DFT results

1. near-interfacial C_i defect in an a-HfO2/a-InGaZn4O7 stack, 4.3 Å into the amorphous HfO2 from interface 1, bonded to 3 O at charge +4, bonded to 1 Hf + 2 O at charge +2: HISS (remark: one site in one model; shallow levels aren't counted; includes a wider rearrangement of the stack) stable defect charge from VBM to CBM of amorphous InGaZn4O7 4 e
2. GaP (space group F-43m, cubic), phosphorus recoil atom, bonded to 4 Ga, 144-atom cell at 0 K, kicked along [0.17 -1 0.01], 48° from pointing at a bonded neighbour, on a line that passes 1.6 Å from the Ga atom 4.2 Å ahead, one trajectory after a recoil of 17.2 eV: r2SCAN molecular dynamics potential energy increase ΔU with respect to the ideal lattice after 435.99 fs 12.15 eV
3. amorphous SiBCN with 8 at.% H (Si28B24N54C8H10 model), reaction B-C + HBr → B-Br + H-C of one molecule with one B-C bond, lowest found in a search over such bonds: r2SCAN on r2SCAN+rVV10 geometries (remark: barely checked against measurements; the glass is a bond-switching model; this glass's gap and easiest reactions may be those of defects; probably about 0.2 eV too low, to judge by coupled cluster on molecules; the molecule may have easier ways to react) reaction barrier measured from the free molecule and the empty glass 1.76 eV
4. perovskite BaTiO3 with 6 Pb for Ba in 8 formula units, one quasi-random cell, stress-free, space group P4mm, pseudocubic axes a ≤ b ≤ c: LDA (remark: the same calculation in r2SCAN+rVV10 missed its lab check; the cell is polar, so this may be a frozen ferroelectric's response) soft-mode frequency (E ∥ a) 55 1/cm, soft-mode frequency along the b axis 55 1/cm, c-axis soft-mode frequency 93 1/cm, soft-mode dielectric strength normalised to the sum over all polar phonons (E ∥ a) 0.27, soft-mode fraction of the ionic dielectric tensor component ε_ion,bb 0.27, fraction of the c-axis ionic permittivity due to the soft mode 0.21
5. SiO2/Si(001) stack under +1.5% biaxial strain (tensile), Si vacancy (charge -1; spin moment 1 μB; 2.1 Å into the Si from the interface; nearest its centre are Si at 0.8 Å, Si at 2.1 Å and O at 2.2 Å) in a stack: PBEsol on HSE06 geometries (remark: atoms' shifts narrowly missed their lab check; one small model of the interface; atoms move off their sites) initial-state Si 2p binding energy shift due to the defect, for a single atom 3.4 Å from the defect centre -0.22 eV, initial-state Si 2p binding energy shift due to the defect, for a single atom 3.6 Å from the defect centre -0.33 eV, defect-induced initial-state Si 2p binding-energy shift averaged over 2 atoms 3.7 Å from the defect center -0.32 eV, initial-state Si 2p core-level shift (CLS) in binding energy due to the defect for a single atom at 3.8 Å from its centre (lower in value of 2 inequivalent sites there) -0.40 eV, defect-induced initial-state Si 2p binding-energy shift for one atom 3.8 Å from the defect center (higher-valued of 2 site types at that distance) 0.18 eV, initial-state Si 2p binding energy shift due to the defect, for a single atom 3.9 Å from the defect centre -0.60 eV
6. indium zinc oxide (amorphous, 1 In per 2 Zn), O atom (neighbours Zn at 1.97 Å (which has 4 O), Zn at 2.03 Å (4 O), In at 2.11 Å (5 O), In at 2.31 Å (6 O); 2.23 Å from the defect) at an O vacancy (charge +2; the missing O was bonded to 2 In and 2 Zn; nearest metals Zn at 1.7 Å, In at 2.2 Å, In at 2.3 Å, Zn at 2.9 Å and Zn at 3.2 Å), 1 eV broadening, energy scale calibrated to ZnO's measured peak: LAK with a full core hole on r2SCAN geometries (remark: not checked against measurements; a learned potential made the glass) cross section at the 1st of 4 maxima in the O K-edge NEXAFS spectrum 1.21 Mb, σ_abs at O K-edge peak 2 of 4 0.58 Mb, photoabsorption cross-section σ at the 3rd of 4 O K-edge peaks 0.43 Mb, peak absorption cross section σ_peak at the oxygen K edge (4th peak out of 4) 0.38 Mb
7. bare amorphous Al2O3, one impact of a neutral 50 eV Ar atom, incident along the normal, on a line that passes 0.83 Å from O 1.5 Å below the top and 1.21 Å from Al 1.9 Å below the top, slab at 0 K, depths below the host's highest atom, negative above it: r2SCAN molecular dynamics (remark: one trajectory, not a mean; a learned potential made the glass) potential energy change at 26.5 fs 16.97 eV, potential energy change at 36.1 fs 19.35 eV, potential energy change at 70.1 fs 32.42 eV, potential energy change at 113.7 fs 30.13 eV, potential energy change at 217.4 fs 20.32 eV, potential energy change at 298.7 fs 18.71 eV
8. cubic AlAs, Te on the As site, charge +1, atom: Al with 3 As at 2.43 Å and 1 Te at 2.69 Å, 2.7 Å from the defect: r2SCAN ΔSCF (remark: such values missed their lab check, which had only other elements; one k-point can split like atoms by about 0.3 eV) Al 2p XPS chemical shift relative to the defect-free host 0.57 eV, initial-state term of ΔE_B(Al 2p) (defective minus perfect crystal) 0.57 eV, final-state term of the Al 2p CLS (referenced to the defect-free bulk) 0.00 eV
9. monoclinic HfO2 (space group P21/c), Nb on Hf's site next to S on O's site, charge -1, spin 1, on the O site with 3 Hf at a mean 2.08 Å, about C1 symmetry, nucleus: Hf with 6 O at 2.04 to 2.34 Å and 1 S at 2.37 Å, 4.41 Å from the atom with the most spin: DD-PBE0 on HSE06 geometries (remark: hardly checked against measurements for such a metal; the isotropic part lacks core polarization) isotropic hyperfine coupling constant of ¹⁷⁷Hf 9.91 MHz, dipolar ¹⁷⁷Hf hyperfine coupling constant T (A∥ = a_iso + 2T) 0.65 MHz
10. Al(C2H5)3 adsorbed on Al-terminated Al3Ta(110) precovered with 8.6 CH3O per nm², 1.4 nm² cell: optB88-vdW//rev-vdW-DF2 (remark: the same calculation in rev-vdW-DF2 missed its lab check on clean surfaces; the layer has a lower arrangement that the search missed) binding energy to the surface (negative if bound) -0.86 eV
11. β-Ga2O3 (space group C2/m), Os on Ga's site, charge +1, spin 1, on the Ga site with 6 O at a mean 2.00 Å, about Cs symmetry, nucleus: Ga with 6 O at 1.92 to 2.09 Å, 3.11 Å from the atom with the most spin, mean of 2 alike: HSE06 (remark: the isotropic part lacks core polarization) ⁶⁹Ga isotropic hyperfine coupling -13.5 MHz, dipolar hyperfine coupling T(⁶⁹Ga) (A∥ = A_iso + 2T) 0.44 MHz
12. α-quartz SiO2 (space group P3221), Cd on Si's site, charge -1, spin 1/2, about C1 symmetry, nucleus: Si with 4 O at 1.57 to 1.64 Å, 4.13 Å from the atom with the most spin: PBEsol on HSE06 geometries local spin population from Voronoi analysis 0.002 electrons
13. NH2 adsorbed on bare 4H-SiC(11-20), coverage 0.93 per nm², intact: rev-vdW-DF2//r2SCAN+rVV10 (remark: the same calculation in r2SCAN+rVV10 missed its lab check) ΔE_ads (negative means binding) -3.39 eV
14. amorphous CaMgSi2O6 network, reaction Si-O + NH3 → Si-NH2 + H-O of one molecule with one Si-O bond, at one 1.6 Å bond picked as typical, with the attacked Si bonded to 4 O, and the leaving O to 1 Si, 1 Mg and 1 Ca at angles of 118° and 144° to the bond: r2SCAN+rVV10 (remark: not checked against measurements; a learned potential made the glass; other bonds change too; the search is unsure in glasses with a metal) energy of the molecular precursor state relative to the gas-phase molecule plus the empty glass 0.50 eV
15. C(100)-(2×1):H diamond, one H per dimer atom, loaded with 3.0 adsorbed HF per nm², 1.01 nm² cell: r2SCAN+rVV10 (remark: a rebuilt layer, which a real surface needn't reach; from a provisional projection) ⟨ICOHP⟩ of F–H bonds, added F bound to 1 H -9.21 eV, ⟨ICOBI⟩(F–H), added F, CN_H = 1 0.64
16. gas-phase ligand exchange ScCp2Cl + GeH4 → ScHCp2 + GeH3Cl: PW6B95-D3(BJ)//ωB97X-D3(BJ) (remark: not checked against measurements) enthalpy change from reactants to products at 298 K 152.6 kJ/mol
17. Si–O bond scission in Si(OSiH3)(OH)2-OSiH3, a molecular model of SiO2, via acidic hydrolysis with H3O⁺ in water, 6 further explicit waters, etchant at 1 mol/L, associative path: LC-ωPBE-D3(BJ)/SMD//B3LYP-D4 (remark: this method missed its lab check; in ωB97M-V/SMD it lies below a neighboring minimum, so is no barrier from that side; probably too high, as the hydronium must stay beside the bond) relative Gibbs energy of TS1 (Si-O formation, 25 °C, separated reactants taken as zero) 70.8 kJ/mol, G(TS3, Si-O breaking + H transfer) − G(separated reactants) at 25 °C 75.7 kJ/mol
18. zinc-blende GaAs (space group F-43m, cubic), Sn on the Ga site next to a Ga vacancy, charge 0, spin 1, about Cs symmetry, nucleus: As with 4 Ga at 2.45 to 2.48 Å, 6.84 Å from the atom with the most spin, mean of 2 alike: r2SCAN on HSE06 geometries (remark: probably depends on the cell's size) arsenic-75 quadrupolar coupling constant C_Q 13.1 MHz, local spin population from Voronoi analysis 0.043 electrons
19. hexagonal GaN, As on the N site next to Ca on the Ga site, charge +2, spin 1/2, about C1 symmetry, nucleus: Ga with 3 N at 1.88 to 1.89 Å, 2.79 Å from the atom with the most spin: HSE06 ⁶⁹Ga quadrupole coupling constant 90.3 MHz, quadrupolar asymmetry parameter η_Q 0.09, local spin population from Voronoi analysis 0.024 electrons, spin-up minus spin-down s occupation in the atom's PAW sphere -0.001 electrons, p-projected spin magnetization within the atom's PAW sphere 0.006 electrons, atomic d spin population ρ_d (PAW sphere) 0.004 electrons
20. clean wurtzite ZnO(10-10), C atom (in CH3; bonded to 3 H, and to Zn of the surface) of the adsorbed product of the step AlMe3 → AlMe2* + Me*, coverage 0.75 per nm²: r2SCAN on r2SCAN+rVV10 geometries (remark: the product may have lower forms) ground-state QTAIM charge of C -0.24 e, atoms-in-molecules (AIM) charge on C with the core vacancy present and its charge counted -1.17 e, number of electrons gained by the adsorbate on core-hole formation from Bader analysis, which overestimates the charge transfer 0.39
21. amorphous phase of In-Ga-Zn-O with 1:2:1 cation stoichiometry, Ga atom (with a share of the trapped electrons; neighbours O at 1.89, 1.92 and 1.95 Å; nearest metal Ga at 2.46 Å; 4.03 Å from the defect) at interstitial H (charge -1; as a hydroxyl; nearest metals In at 2.7 Å, In at 2.9 Å, Ga at 3.1 Å, Ga at 3.2 Å and In at 3.2 Å): HSE06 ΔSCF on r2SCAN geometries (remark: not checked against measurements; a learned potential made the glass; metals trap two of the electrons, and in HSE06 such forms are almost never as stable as charge +1; includes a lasting rearrangement of the glass; without the cell's charged background, about 0.2 eV higher per unit of positive charge) Ga 2p XPS binding energy shift vs. the mean over Ga atoms in the defect-free film -0.24 eV
22. indium zinc oxide (amorphous, 5 In per 1 Zn), In atom (bonded to 6 O at 2.12 to 2.32 Å), defect-free, quenched sample 4: HSE06 on r2SCAN geometries (remark: such values missed their lab check, which had only other elements; a learned potential made the glass) ¹¹⁵In quadrupolar coupling constant C_Q 201 MHz
23. clean AlN(10-10) slab, C atom (in C4F3; bonded to F and 2 C) of reacted hexafluorobutadiene (split into 3 × F (on Al) and C4F3 (on Al and N)), coverage 1.08 per nm²: PBEsol ΔSCF on r2SCAN+rVV10 geometries (remark: not checked against measurements; other products may be lower) core-level shift of C 1s relative to C bonded to 2 C and F in gaseous C4F6 -2.81 eV
24. HCOOH on MeCp-covered Ir(211) (MeCp coverage 1.6 nm⁻²), 1.82 nm² cell: optB88-vdW//rev-vdW-DF2 (remark: the same calculation in rev-vdW-DF2 missed its lab check on clean surfaces; the clean surface's cell may differ in width) change in adsorbate binding energy from the clean surface (positive = weakened, negative = strengthened) 0.01 eV